Calculated properties

[Boltzmann equation in PET-MAD, on a structure that the potential relaxed and DFT didn't] Ba2GeAs2P2 (space group I212121, No. 24), temperature: 300: proportion of heat-carrying phonon scattering due to 4-phonon interactions at 300 K (Peierls-Boltzmann equation, machine-learning force field) = 8.4 %, MFP below which phonons contribute 50% of κ_lat at 300 K (ML potential, BTE) = 14.8 nm, lattice contribution to the a-axis thermal conductivity at 300 K (MLFF + BTE) = 1.56 W/m-K, lattice thermal conductivity κb at 300 K from BTE calculations with an ML potential = 1.11 W/m-K, c-axis κ_lat at 300 K from Boltzmann transport with a machine-learned force field = 0.91 W/m-K
[Boltzmann equation in PET-OMat, on a structure that the potential relaxed and DFT didn't] NiMgO2 (space group P4/nmm, No. 129), temperature: 300: proportion of heat-carrying phonon scattering due to 4-phonon interactions at 300 K (Peierls-Boltzmann equation, machine-learning force field) = 5.6 %, MFP below which phonons contribute 50% of κ_lat at 300 K (ML potential, BTE) = 102.7 nm, lattice contribution to the a-axis thermal conductivity at 300 K (MLFF + BTE) = 19.58 W/m-K, lattice thermal conductivity κb at 300 K from BTE calculations with an ML potential = 19.58 W/m-K, c-axis κ_lat at 300 K from Boltzmann transport with a machine-learned force field = 21.64 W/m-K
[Boltzmann equation in PET-MAD, on a structure that the potential relaxed and DFT didn't] Mg10Lu3Li3S16 (space group Pm-3n, No. 223), temperature: 300: proportion of heat-carrying phonon scattering due to 4-phonon interactions at 300 K (Peierls-Boltzmann equation, machine-learning force field) = 4.0 %, MFP below which phonons contribute 50% of κ_lat at 300 K (ML potential, BTE) = 205.2 nm, lattice contribution to the a-axis thermal conductivity at 300 K (MLFF + BTE) = 4.16 W/m-K, lattice thermal conductivity κb at 300 K from BTE calculations with an ML potential = 4.16 W/m-K, c-axis κ_lat at 300 K from Boltzmann transport with a machine-learned force field = 4.16 W/m-K
[Boltzmann equation in PET-MAD, on a structure that the potential relaxed and DFT didn't] Cu6BaO4 (space group P21/c, No. 14), temperature: 300: proportion of heat-carrying phonon scattering due to 4-phonon interactions at 300 K (Peierls-Boltzmann equation, machine-learning force field) = 16.4 %, MFP below which phonons contribute 50% of κ_lat at 300 K (ML potential, BTE) = 8.1 nm, lattice contribution to the a-axis thermal conductivity at 300 K (MLFF + BTE) = 0.89 W/m-K, lattice thermal conductivity κb at 300 K from BTE calculations with an ML potential = 0.78 W/m-K, c-axis κ_lat at 300 K from Boltzmann transport with a machine-learned force field = 0.83 W/m-K
[Boltzmann equation in PET-MAD, on a structure that the potential relaxed and DFT didn't] Bi4Pt7PdSc8Sb4 (space group F-43m, No. 216), temperature: 300, grain: 50: proportion of heat-carrying phonon scattering due to 4-phonon interactions at 300 K (Peierls-Boltzmann equation, machine-learning force field) = 6.7 %, MFP below which phonons contribute 50% of κ_lat at 300 K (ML potential, BTE) = 156.7 nm, lattice contribution to the a-axis thermal conductivity at 300 K (MLFF + BTE) = 6.63 W/m-K, lattice thermal conductivity κb at 300 K from BTE calculations with an ML potential = 6.63 W/m-K, c-axis κ_lat at 300 K from Boltzmann transport with a machine-learned force field = 6.63 W/m-K, average lattice thermal conductivity at 300 K for a grain size of 50 nm (BTE, machine-learning potential) = 2.11 W/m-K
[Boltzmann equation in PET-MAD, on a structure that the potential relaxed and DFT didn't] Rh3Ga3InAu7O14 (space group P63, No. 173), temperature: 300, grain: 50: proportion of heat-carrying phonon scattering due to 4-phonon interactions at 300 K (Peierls-Boltzmann equation, machine-learning force field) = 7.7 %, MFP below which phonons contribute 50% of κ_lat at 300 K (ML potential, BTE) = 180.9 nm, lattice contribution to the a-axis thermal conductivity at 300 K (MLFF + BTE) = 10.37 W/m-K, lattice thermal conductivity κb at 300 K from BTE calculations with an ML potential = 10.37 W/m-K, c-axis κ_lat at 300 K from Boltzmann transport with a machine-learned force field = 17.73 W/m-K, average lattice thermal conductivity at 300 K for a grain size of 50 nm (BTE, machine-learning potential) = 4.13 W/m-K
[Boltzmann equation in PET-MAD, on a structure that the potential relaxed and DFT didn't] copper zinc silicon selenide (space group I-42m, No. 121), temperature: 300: proportion of heat-carrying phonon scattering due to 4-phonon interactions at 300 K (Peierls-Boltzmann equation, machine-learning force field) = 17.9 %, MFP below which phonons contribute 50% of κ_lat at 300 K (ML potential, BTE) = 133.8 nm, lattice contribution to the a-axis thermal conductivity at 300 K (MLFF + BTE) = 4.78 W/m-K, lattice thermal conductivity κb at 300 K from BTE calculations with an ML potential = 4.78 W/m-K, c-axis κ_lat at 300 K from Boltzmann transport with a machine-learned force field = 4.52 W/m-K
[Boltzmann equation in PET-MAD, on a structure that the potential relaxed and DFT didn't] SnIn3ZnP5 (space group C222, No. 21), temperature: 300: proportion of heat-carrying phonon scattering due to 4-phonon interactions at 300 K (Peierls-Boltzmann equation, machine-learning force field) = 22.8 %, MFP below which phonons contribute 50% of κ_lat at 300 K (ML potential, BTE) = 365.3 nm, lattice contribution to the a-axis thermal conductivity at 300 K (MLFF + BTE) = 25.56 W/m-K, lattice thermal conductivity κb at 300 K from BTE calculations with an ML potential = 29.14 W/m-K, c-axis κ_lat at 300 K from Boltzmann transport with a machine-learned force field = 31.07 W/m-K
[Boltzmann equation in PET-MAD, on a structure that the potential relaxed and DFT didn't] HfZrNi2InBi (space group F-43m), temperature: 300: proportion of heat-carrying phonon scattering due to 4-phonon interactions at 300 K (Peierls-Boltzmann equation, machine-learning force field) = 3.3 %, MFP below which phonons contribute 50% of κ_lat at 300 K (ML potential, BTE) = 60.2 nm, lattice contribution to the a-axis thermal conductivity at 300 K (MLFF + BTE) = 6.53 W/m-K, lattice thermal conductivity κb at 300 K from BTE calculations with an ML potential = 6.53 W/m-K, c-axis κ_lat at 300 K from Boltzmann transport with a machine-learned force field = 6.53 W/m-K
[Boltzmann equation in PET-MAD, on a structure that the potential relaxed and DFT didn't] Sn21Au21Pt4Sc25Sb4 (space group R3m, No. 160), temperature: 300: proportion of heat-carrying phonon scattering due to 4-phonon interactions at 300 K (Peierls-Boltzmann equation, machine-learning force field) = 4.3 %, MFP below which phonons contribute 50% of κ_lat at 300 K (ML potential, BTE) = 240.8 nm, lattice contribution to the a-axis thermal conductivity at 300 K (MLFF + BTE) = 7.43 W/m-K, lattice thermal conductivity κb at 300 K from BTE calculations with an ML potential = 7.43 W/m-K, c-axis κ_lat at 300 K from Boltzmann transport with a machine-learned force field = 8.92 W/m-K
[Boltzmann equation in PET-MAD, on a structure that the potential relaxed and DFT didn't] InBeAsTe (space group P3m1, No. 156), temperature: 300: proportion of heat-carrying phonon scattering due to 4-phonon interactions at 300 K (Peierls-Boltzmann equation, machine-learning force field) = 12.4 %, MFP below which phonons contribute 50% of κ_lat at 300 K (ML potential, BTE) = 165.7 nm, lattice contribution to the a-axis thermal conductivity at 300 K (MLFF + BTE) = 16.53 W/m-K, lattice thermal conductivity κb at 300 K from BTE calculations with an ML potential = 16.53 W/m-K, c-axis κ_lat at 300 K from Boltzmann transport with a machine-learned force field = 11.24 W/m-K
[Boltzmann equation in PET-MAD, on a structure that the potential relaxed and DFT didn't] IrAlAg2O4 (space group P2/c, No. 13), temperature: 300, grain: 50: proportion of heat-carrying phonon scattering due to 4-phonon interactions at 300 K (Peierls-Boltzmann equation, machine-learning force field) = 15.7 %, MFP below which phonons contribute 50% of κ_lat at 300 K (ML potential, BTE) = 66.0 nm, lattice contribution to the a-axis thermal conductivity at 300 K (MLFF + BTE) = 18.58 W/m-K, lattice thermal conductivity κb at 300 K from BTE calculations with an ML potential = 15.52 W/m-K, c-axis κ_lat at 300 K from Boltzmann transport with a machine-learned force field = 17.08 W/m-K, average lattice thermal conductivity at 300 K for a grain size of 50 nm (BTE, machine-learning potential) = 7.93 W/m-K
[Boltzmann equation in PET-OMat, on a structure that the potential relaxed and DFT didn't] WTa2EuS6 (space group Amm2, No. 38), temperature: 300: proportion of heat-carrying phonon scattering due to 4-phonon interactions at 300 K (Peierls-Boltzmann equation, machine-learning force field) = 8.4 %, MFP below which phonons contribute 50% of κ_lat at 300 K (ML potential, BTE) = 51.6 nm, lattice contribution to the a-axis thermal conductivity at 300 K (MLFF + BTE) = 1.99 W/m-K, lattice thermal conductivity κb at 300 K from BTE calculations with an ML potential = 10.12 W/m-K, c-axis κ_lat at 300 K from Boltzmann transport with a machine-learned force field = 11.46 W/m-K
[Boltzmann equation in PET-MAD, on a structure that the potential relaxed and DFT didn't] Sc2OSe2 (space group P-3, No. 147), temperature: 300: proportion of heat-carrying phonon scattering due to 4-phonon interactions at 300 K (Peierls-Boltzmann equation, machine-learning force field) = 2.9 %, MFP below which phonons contribute 50% of κ_lat at 300 K (ML potential, BTE) = 49.0 nm, lattice contribution to the a-axis thermal conductivity at 300 K (MLFF + BTE) = 2.49 W/m-K, lattice thermal conductivity κb at 300 K from BTE calculations with an ML potential = 2.49 W/m-K, c-axis κ_lat at 300 K from Boltzmann transport with a machine-learned force field = 2.06 W/m-K
[Boltzmann equation in PET-OMat, on a structure that the potential relaxed and DFT didn't] Li3Ti4Ir4CuSi4 (space group P-43m), temperature: 300: proportion of heat-carrying phonon scattering due to 4-phonon interactions at 300 K (Peierls-Boltzmann equation, machine-learning force field) = 13.0 %, MFP below which phonons contribute 50% of κ_lat at 300 K (ML potential, BTE) = 37.9 nm, lattice contribution to the a-axis thermal conductivity at 300 K (MLFF + BTE) = 5.79 W/m-K, lattice thermal conductivity κb at 300 K from BTE calculations with an ML potential = 5.79 W/m-K, c-axis κ_lat at 300 K from Boltzmann transport with a machine-learned force field = 5.79 W/m-K
[Boltzmann equation in PET-MAD, on a structure that the potential relaxed and DFT didn't] ordered ZnTe0.125S0.875 (space group F-43m, No. 216), temperature: 300: proportion of heat-carrying phonon scattering due to 4-phonon interactions at 300 K (Peierls-Boltzmann equation, machine-learning force field) = 11.4 %, MFP below which phonons contribute 50% of κ_lat at 300 K (ML potential, BTE) = 218.4 nm, lattice contribution to the a-axis thermal conductivity at 300 K (MLFF + BTE) = 15.53 W/m-K, lattice thermal conductivity κb at 300 K from BTE calculations with an ML potential = 15.53 W/m-K, c-axis κ_lat at 300 K from Boltzmann transport with a machine-learned force field = 15.53 W/m-K
[Boltzmann equation in PET-MAD, on a structure that the potential relaxed and DFT didn't] IrCo3Ag4O8 (space group R-3m, No. 166), temperature: 300, grain: 50: proportion of heat-carrying phonon scattering due to 4-phonon interactions at 300 K (Peierls-Boltzmann equation, machine-learning force field) = 16.4 %, MFP below which phonons contribute 50% of κ_lat at 300 K (ML potential, BTE) = 57.3 nm, lattice contribution to the a-axis thermal conductivity at 300 K (MLFF + BTE) = 25.69 W/m-K, lattice thermal conductivity κb at 300 K from BTE calculations with an ML potential = 25.69 W/m-K, c-axis κ_lat at 300 K from Boltzmann transport with a machine-learned force field = 21.51 W/m-K, average lattice thermal conductivity at 300 K for a grain size of 50 nm (BTE, machine-learning potential) = 11.38 W/m-K
[Boltzmann equation in PET-MAD, on a structure that the potential relaxed and DFT didn't] Zn2W3O8 (space group P213), temperature: 300, grain: 50: proportion of heat-carrying phonon scattering due to 4-phonon interactions at 300 K (Peierls-Boltzmann equation, machine-learning force field) = 4.5 %, MFP below which phonons contribute 50% of κ_lat at 300 K (ML potential, BTE) = 127.5 nm, lattice contribution to the a-axis thermal conductivity at 300 K (MLFF + BTE) = 7.41 W/m-K, lattice thermal conductivity κb at 300 K from BTE calculations with an ML potential = 7.41 W/m-K, c-axis κ_lat at 300 K from Boltzmann transport with a machine-learned force field = 7.41 W/m-K, average lattice thermal conductivity at 300 K for a grain size of 50 nm (BTE, machine-learning potential) = 2.54 W/m-K
[Boltzmann equation in PET-OMat, on a structure that the potential relaxed and DFT didn't] VTaO4 (space group P42, No. 77), temperature: 300: proportion of heat-carrying phonon scattering due to 4-phonon interactions at 300 K (Peierls-Boltzmann equation, machine-learning force field) = 3.2 %, MFP below which phonons contribute 50% of κ_lat at 300 K (ML potential, BTE) = 96.7 nm, lattice contribution to the a-axis thermal conductivity at 300 K (MLFF + BTE) = 5.85 W/m-K, lattice thermal conductivity κb at 300 K from BTE calculations with an ML potential = 5.85 W/m-K, c-axis κ_lat at 300 K from Boltzmann transport with a machine-learned force field = 6.76 W/m-K
[Boltzmann equation in PET-OMat, on a structure that the potential relaxed and DFT didn't] VMg4O5 (space group R-3m, No. 166), temperature: 300: proportion of heat-carrying phonon scattering due to 4-phonon interactions at 300 K (Peierls-Boltzmann equation, machine-learning force field) = 10.4 %, MFP below which phonons contribute 50% of κ_lat at 300 K (ML potential, BTE) = 17.4 nm, lattice contribution to the a-axis thermal conductivity at 300 K (MLFF + BTE) = 21.61 W/m-K, lattice thermal conductivity κb at 300 K from BTE calculations with an ML potential = 21.61 W/m-K, c-axis κ_lat at 300 K from Boltzmann transport with a machine-learned force field = 14.86 W/m-K
[Boltzmann equation in PET-MAD, on a structure that the potential relaxed and DFT didn't] Rh3Au13Pt3Co4Mg3O26 (space group R3, No. 146), temperature: 300, grain: 50: proportion of heat-carrying phonon scattering due to 4-phonon interactions at 300 K (Peierls-Boltzmann equation, machine-learning force field) = 7.8 %, MFP below which phonons contribute 50% of κ_lat at 300 K (ML potential, BTE) = 137.9 nm, lattice contribution to the a-axis thermal conductivity at 300 K (MLFF + BTE) = 11.85 W/m-K, lattice thermal conductivity κb at 300 K from BTE calculations with an ML potential = 11.85 W/m-K, c-axis κ_lat at 300 K from Boltzmann transport with a machine-learned force field = 19.39 W/m-K, average lattice thermal conductivity at 300 K for a grain size of 50 nm (BTE, machine-learning potential) = 4.93 W/m-K